First-principles data

1. Al1 Mg3 Mo5 Na1 O20 in P-1: DFT-HSE06 theoretical band gap 5.18 eV